Calculated properties

Within vdW-DF3-opt1, AlCuZr (space group P63/mmc) is found to have a formation energy of -0.39 eV/atom.
Au2BaY (space group P4/mmm) was studied in PET-OMat-S (machine-learned potential), where its formation energy equals -0.76 eV/atom.
MgCd3HgTe5 (space group R3m) was studied in r2SCAN meta-GGA, where its formation energy equals -0.59 eV/atom.
AlAs3Ga2 (space group Cmc21) was studied in r2SCAN+D3(BJ) (remark: doubtful: it includes the strain energy of another functional's geometry), where its formation energy equals -0.49 eV/atom.
Within HSE06 hybrid DFT, AsIn4NP2 (space group R3m) is found to have a formation energy of -0.07 eV/atom.
Within optB88-vdW, BaPdSi2Sn (space group I4mm) is found to have a formation energy of -0.40 eV/atom.
CLaN2O2Y (space group P3m1) was studied in DFT-LDA, where its formation energy equals -2.39 eV/atom.
Within HSE06 hybrid DFT, Rh2TaZn (space group Pmmm) is found to have a formation energy of -0.72 eV/atom.
Within GGA-PBEsol, F6NiW (space group R-3) is found to have a formation energy of -2.10 eV/atom.
Within DFT-LDA, Sc3CuAl2 (space group P4/mmm) is found to have a formation energy of -0.42 eV/atom.
Within DFT-LDA, Cl4O4ScV3 (space group Fmm2) (remark: doubtful: it includes the strain energy of another functional's geometry) is found to have a formation energy of -2.34 eV/atom.
Ag2SrTe2 (space group I4/mmm) was studied in revTPSS (remark: doubtful: it includes the strain energy of another functional's geometry), where its formation energy equals -0.68 eV/atom.
Within GGA-PBEsol, CuLaSb (space group P-6m2) is found to have a formation energy of -0.79 eV/atom.
Within GGA-PBEsol, K2BaCdBiSb (space group I212121) is found to have a formation energy of -0.51 eV/atom.
Within HSE06 hybrid DFT, Hf2MoSe8Zr (space group C2/m) (remark: not the ground state; doubtful: it includes the strain energy of another functional's geometry) is found to have a formation energy of -1.22 eV/atom.
Within GGA-PBEsol, In7Sn2 (space group P-31m) is found to have a formation energy of -0.01 eV/atom.
Within rVV10, Ag3GaMg4 (space group P4/mmm) (remark: doubtful: it includes the strain energy of another functional's geometry) is found to have a formation energy of -0.21 eV/atom.
Within r2SCAN meta-GGA, Cu2Mg3Pt (space group P4/mmm) is found to have a formation energy of -0.34 eV/atom.
AuInTe4 (space group C2/m) was studied in SevenNet-0 (machine-learned potential), where its formation energy equals -0.18 eV/atom.
Al3Ca3CuSi2 (space group P-62m) was studied in MACE-MPA-0 (machine-learned potential), where its formation energy equals -0.39 eV/atom.
Al4As4BiGa (space group I-4m2) was studied in DFT-LDA, where its formation energy equals -0.31 eV/atom.
ordered In0.5Ga0.5MoO4 (space group P-3m1) was studied in SCAN, where its formation energy equals -1.98 eV/atom.
Within r2SCAN meta-GGA, Al8P7As (space group F-43m) is found to have a formation energy of -0.73 eV/atom.
Within PET-OMat-S (machine-learned potential), CoInSc2 (space group P4/mmm) is found to have a formation energy of -0.43 eV/atom.